DFT results

Crystal, Case, Functional, Remark, Result
"H-passivated Si(100)-(2×1), each dimer atom bonded to one H", "reaction Si-H* + SiMe3(OMe) → Si-SiMe3* + MeOH (ligand exchange on a hydrogen-ended surface), lateral cell area of 1.18 nm²", HSE06-D3(BJ)//r²SCAN+rVV10, not checked against measurements, "energy of adsorption before reaction, with negative values for bound states -0.45 eV; reaction energy ΔE, separated reactants → separated products 0.35 eV; product-complex energy relative to the separated reactants (products adsorbed, not yet desorbed) 0.12 eV; product desorption energy 0.24 eV"
amorphous In-Ga-Zn oxide (In:Ga:Zn = 2:1:1), "O atom (neighbours Ga at 2.03 Å (which has 5 O), In at 2.03 Å (4 O), In at 2.14 Å (5 O), In at 2.39 Å (7 O); 2.75 Å from the defect) at an O vacancy (charge +2; the missing O was bonded to 3 In and 1 Zn; nearest metals In at 2.4 Å, Zn at 2.5 Å, In at 2.6 Å, In at 2.6 Å and In at 3.4 Å)", DFT (r2SCAN), such values missed their lab check; a learned potential made the glass, C_Q(¹⁷O) 3.61 MHz; quadrupole asymmetry parameter η 0.34
bond scission of adsorbed Ir(CH2CHCH2)3 that gives Ir(CH2CHCH2)2(CH2CHCH)* and H* on iridium (211), -, RPBE//rev-vdW-DF2, -, "barrier height from the adsorbed reactant to the transition state 0.16 eV; transition-state level on the energy profile, with the gas-phase reactant as zero -2.70 eV"
a-InGaZnO4 (cooling rate 3 K/ps), "O atom (bonded to 1 In, 1 Ga and 2 Zn at 1.82 to 2.32 Å), quenched structure 5, no defects", r²SCAN with semicore states, such values missed their lab check; a learned potential made the glass, C_Q(¹⁷O) 4.02 MHz
isolated system of one neutral sulfur atom and one neutral cesium atom, "b = 0 trajectory on the lowest electronic state found, as a function of relative translational energy", scalar-relativistic r²SCAN, not checked against measurements, distance of closest approach at 1000 eV 0.585 angstrom; distance of closest approach at 3000 eV 0.3935 angstrom
oxidative addition Ru(C6H6)(g) + CH3CH2I(g) → Ru(C2H5)(C6H6)I(g), -, ωB97M-V on a saddle from the learned potential OrbMol-v2, not checked against measurements; DFT didn't confirm this saddle; backside and radical paths weren't searched, relative electronic energy ΔE of the singlet TS (separated reactants as zero) -22.7 kJ mol⁻¹; transition-state electronic energy relative to the separated reactants (triplet path) -21.9 kJ/mol
wurtzite aluminium nitride, "point defect C_i, lowest formation energy configuration for each q", DFT (r2SCAN), not checked against measurements, "relaxation volume ΔV_rel of the +1 charge state, Fermi energy at the valence band edge 13.4 Å³; relaxation volume in charge state +1 with the Fermi level at the conduction band minimum 20.2 Å³; dE_f/dε_∥ ((001) biaxial strain, tension positive, charge state +1, E_F = E_VBM) -157 meV/%; strain derivative of the defect formation energy for uniaxial stress along [100] (tensile strain positive), charge state +1, E_F at the VBM, minimum over defect orientations -70 meV/%; maximum strain derivative of the defect formation energy over orientations, uniaxial tension along [100], charge state +1, Fermi level at the VBM -29 meV/%"
gaseous WOCl3⁻, "triplet, anion of: trichlorooxotungsten", ωB97X-D3(BJ), -, largest Cl–W–O bond angle 121 deg
a-Si3N4 with 4.3 NH2/nm² and 4.3 NH/nm², "C atom (bonded to 3 H and O; one of 4 alike) of intact adsorbed Hf(OMe)4, adsorbed at an areal density of 0.86/nm²", HSE06 ΔSCF on r²SCAN+rVV10 geometries, "not checked against measurements; one small patch, and a learned potential made the glass; the surface is metastable, as it has a lower form", E_b(C 1s) − E_b(1s of C bonded to 3 H and O in gaseous Hf(OMe)4) -1.43 eV
CH3CH2I_ads on copper (111), -, detailed balance with unit sticking on optB88-vdW//rev-vdW-DF2, the same calculation in rev-vdW-DF2 missed its lab check on binding energies, log10(k_des/s⁻¹) at 200 °C 8.9; log10(k_des/s⁻¹) at 300 °C 10.1; log10(k_des/s⁻¹) at 400 °C 10.9
elementary step CCCC* → CCC* + C* on NbSi2(10-12) with Si termination, -, harmonic transition-state theory on RPBE//rev-vdW-DF2, the surface itself rearranges; a lower minimum than the products' lies just after the saddle, "300 °C reverse rate constant per site at unit coverages, log10(k/s⁻¹) 3.2"
m-zirconium oxide, "point defect Li_Zr, lowest formation energy configuration for each q", hybrid DFT (HSE06), a doubtful state; the supercell may bias an open shell's anisotropy; a charge isn't stable at this strain; not checked against measurements, (0/-1) charge transition level above the VBM at +2% biaxial strain in the (001) plane 1.612 eV